Calculated properties

We ran DFT-r2SCAN on Mg₅Rh₄Ga₂ (P1̄) and found that its unscreened free-carrier plasma energy ħω_p is 4.59 eV, its minimum Drude plasma frequency over polarization directions is 3.87 eV, its lowest plasmon energy is 15.23 eV, its −ε1/ε2 at 633 nm is 0.11, its solar absorptance at zero transmittance is 44 % and its luminous transmittance T_lum for a 10 nm thin film is 29 %.
We ran DFT-r2SCAN on Nb₄AuInC₂ (P6̄m2) and found that its ħω_p is 3.63 eV, its Fermi-surface rms average of vF is 4.50 ×10⁵ m/s, its ρλ is 18.3 ×10⁻¹⁶ Ω m², its smallest intraband plasma frequency is 2.56 eV, its Drude plasma energy (maximum over directions) is 4.06 eV and its best-axis ρλ is 14.3 ×10⁻¹⁶ Ω m².
We ran DFT-r2SCAN on Fe₃Ni₃B₂ (P2₁) and found that its Fe 3d electron count per atom (filled states) is 6.7, its EF-referenced center of mass of the occupied Fe 3d partial DOS is -2.91 eV, its Ni 3d electron count per atom (filled states) is 8.8, its EF-referenced center of mass of the occupied Ni 3d partial DOS is -2.42 eV, its B 2p electron count per atom (filled states) is 2.9 and its EF-referenced center of mass of the occupied B 2p partial DOS is -4.69 eV.
When RbCuScBr6 (P1) is calculated with r²SCAN+U+rVV10, the Néel temperature is 5.3 K, the mean-field transition temperature TMF is 8.5 K, the Weiss temperature is -4.5 K, the spin-wave bandwidth is 5.4 meV, the speed of the fastest magnons is 3.4 km/s and the minimum magnon velocity v_min is 1.2 km/s.
When NiPdPt₂O₆ (Cmmm) is calculated with r²SCAN+U, the bulk elastic modulus is 218 GPa.
When La₂Ir₅Si₄ (Fmmm) is calculated with DFT-r2SCAN, the La 5d electron count per atom (filled states) is 2.1, the EF-referenced center of mass of the occupied La 5d partial DOS is -3.18 eV, the La 4f electron count per atom (filled states) is 0.2, the EF-referenced center of mass of the occupied La 4f partial DOS is -2.33 eV, the Ir 5d electron count per atom (filled states) is 8.1 and the EF-referenced center of mass of the occupied Ir 5d partial DOS is -3.53 eV.
We ran DFT-r2SCAN on CaHgPb (P6₃/mmc) and found that its ΔHf is -0.43 eV per atom.
We ran DFT-r2SCAN on LaCu3In2 (Cmmm) and found that its EFG Vzz (La) is -3.71 ×10²¹ V/m², its La quadrupolar asymmetry parameter ηQ is 0.50, its magnitude of CQ(La) is 18.5 MHz, its La NQR frequency ν_NQR (highest line) is 3.85 MHz, its EFG Vzz (In) is 4.92 ×10²¹ V/m² and its In quadrupolar asymmetry parameter ηQ is 0.11.